Calculated properties

DFT-r2SCAN run on ordered Sn0.5Ge0.5O2 in #82 finished: bulk modulus = 21 GPa
DFT-HSE06 run on Ba4Ni in Pm-3m finished: bulk modulus = 13 GPa